First-principles data

* α-cristobalite SiO2(101) surface with 4.9 single silanol groups per nm², Al atom (in AlCl; bonded to Cl, and to 2 O and Si of the surface) of reacted AlCl (turned into AlClHO (with OH from the slab, on O and Si)), coverage 0.61 × 10¹⁴ cm⁻²: r2SCAN+rVV10 (remark: other products may be lower) bonded Al–Cl distance 2.12 Å, distance from Al to the nearest surface O atom 1.73 Å, max. Al-O bond length (adsorbate-substrate) 1.99 Å, aluminum–silicon bond distance to the surface 2.49 Å, Δz above the uppermost heavy atom of the adsorbate-free surface 0.4 Å
* bare Cu(111), Al atom (bonded to Cl, and to 3 Cu of the surface) of intact adsorbed AlCl, coverage 1.14 per nm²: r2SCAN+rVV10 bonded Al–Cl distance 2.08 Å, distance from Al to the nearest surface Cu atom 2.39 Å, max. Al-Cu bond length (adsorbate-substrate) 2.40 Å, Δz above the uppermost heavy atom of the adsorbate-free surface 1.9 Å